DFT results

With r²SCAN, we obtain for Mn on the Ni site at the (011) twin boundary in MnP-type NiSi (on the most open Ni site of the GB, 1 solute/0.66 nm²) (remark: not checked against measurements) an impurity segregation energy with respect to a substitutional lattice site in bulk NiSi (negative if bound) of 0.00 eV.
Calculations on Hf(OMe)4 adsorbed on hydroxylated monoclinic HfO2(-111), with 2.3 terminal OH and 2.3 bridging OH per nm² (undissociated, 0.76 molecules/nm²) with rev-vdW-DF2//r²SCAN+rVV10 (remark: not checked against measurements; counts from the monomer, though the vapour can be largely dimers; a bond of the surface opens) yield an E_slab+ads − E_slab − E_ads,free of -3.62 eV.
Calculations on the coherent Pb/ZrN(100) film-substrate system, with Pb strained to the bare substrate with PBEsol (remark: the same calculation in r2SCAN+rVV10 missed its lab check on wetting; the program warned about an electronic state) yield a cohesive energy per atom of the first monolayer on the substrate, including film–substrate bonding, vs. free atoms (positive = bound) of 3.28 eV.
Calculations on H_i defect in amorphous Ga-Zn oxide, cation ratio Ga:Zn = 1:2 (156-atom supercell, sample 4) with HSE06 + transition-state theory with r²SCAN prefactors (remark: a learned potential made the glass; the activation energy is too high, to judge by measurements) yield an activation energy of the defect's diffusivity at charge +1, 100 to 400 °C of 1.30 eV and a log10 D0 (cm²/s), q = +1, 100–400 °C of -1.3.